Computed values

Compound & Symmetry & Case & Method & Result \\
\hline
Br$_{2}$IZr & Amm2, orthorhombic & S on the Br site (S$_{\mathrm{Br}}$) (site 1 of 3), 1 out of 16 & r2SCAN+rVV10 & substitution energy 0.02 eV \\
Ba4Mg5La & P4/mmm & (110) surface, 11.8 Å film & SevenNet-0 (machine-learned potential) & surface energy 0.17 J/m2 \\
(1 0 0) K2NiF4-type dibarium stannate surface & - & 4.2 Å thick & PBEsol & electron affinity 2.18 eV \\
SrCuMnTe3 & P21/m & (010) surface, 8.3 Å film & r2SCAN & work function 4.56 eV \\